Simulation summary

A neutral La monovacancy (6-fold site) in La₄N₂O₃ (C2/m) (45-atom simulation cell) was studied in HISS, where its calculated gap between filled and empty levels equals 1.873 eV, its net spin moment of the cell equals 3 μB and its largest spin moment on one atom equals 0.893 μB.
Within HSE06, a neutral P vacancy (site 1 of 3) in In8P3As5 (R3m) (48-atom cell) (remark: doubtful: the moment doesn't fit the electron count, so bands are partly filled on this k-mesh) is found to have a calculated gap between filled and empty levels of 0.000 eV, a net spin moment of the cell of 0.883 μB and a largest spin moment on one atom of 0.086 μB.
Within r²SCAN, SnGe₄S₄Te (Cm) (remark: doubtful: this method may have relaxed the cell to another structure than the given one) is found to have a calculated gap between filled and empty levels of 0.170 eV.
Within r2SCANh, a neutral Cu-on-Se antisite defect in Sr₂Cu₂SSeF₂ (P4mm) (32-atom simulation cell) is found to have a calculated gap between filled and empty levels of 0.000 eV and a largest spin moment on one atom of 0.070 μB.
Within r²SCAN, a neutral Ga monovacancy in InGaAsSb (Pmn2₁) (32-atom simulation cell) is found to have a calculated gap between filled and empty levels of 0.000 eV.
Li substituting for Mo in alpha-MoO3 (Pnma) (12.5% Li) was studied in HSE06, where its calculated gap between filled and empty levels equals 1.213 eV, its net spin moment of the cell equals 1 μB and its largest spin moment on one atom equals 0.711 μB.
Within GW (G0W0 from r2SCAN), Mn substituting for Sc in ScAlO3 perovskite (Pnma) (1 in 8) is found to have a calculated gap between filled and empty levels of 3.038 eV.
CdHg₆Te₇ (P1) was studied in HSE06, where its calculated gap between filled and empty levels equals 0.191 eV.